Simulation summary

Compound, Symmetry, Case, Method, Remark, ΔEf [eV]
MgCu2Zn10, No. 2, "neutral vacancy on the Zn sublattice (V(Zn)) (14-fold site), 26-atom supercell, referenced to the pure elements", OFR2, doubtful: it includes the strain energy of another functional's geometry, 0.44
Ga7N2P3As2, P1, "neutral N interstitial, 28-atom cell, from the pure elements", MS-PBEl, doubtful: it includes the strain energy of another functional's geometry, 2.18
NbWMo2Se8, No. 8, "neutral vacancy on the Se sublattice (V(Se)) (site 4 of 8), 24-atom supercell, referenced to the pure elements", rVV10, -, 3.03
LaPt4Zn6, No. 187, "neutral vacancy on the Zn sublattice (V(Zn)) (12-fold site), 33-atom supercell, referenced to the pure elements", MACE-MPA-0 (machine-learned potential), -, 1.48
Sc6N5, No. 12, "neutral vacancy on the N sublattice (V(N)) (site 3 of 3), 33-atom simulation cell, Sc-rich chemical potentials", DFT-LDA, doubtful: it includes the strain energy of another functional's geometry, 0.00
Ba2CuGe3, Fmmm, "neutral Ge vacancy (site 1 of 2), 24-atom cell, from the pure elements", r2SCAN meta-GGA, -, 1.96
Mo6PtGa, Pm-3, "neutral Ga-on-Mo antisite, 32-atom cell, from the pure elements", GGA-PBEsol, -, 0.75
wurtzite ZnS, No. 186, "neutral vacancy on the Zn sublattice (V(Zn)), 36-atom simulation cell, S-rich chemical potentials", PET-OMat-S+D3(BJ) (machine-learned potential), -, 2.41